Calculated properties

SrMg2Rh (R3m) / PBEsol / cell volume per atom 25.1 A^3/atom
InSn2Sb (R3m) / r2SCAN / cell volume per atom 29.0 A^3/atom
Ni2TaPO7 (Cm) / HISS (remark: not the ground state) / cell volume per atom 11.8 A^3/atom
Li2SnN2 (P-3m1) / LDA / cell volume per atom 9.7 A^3/atom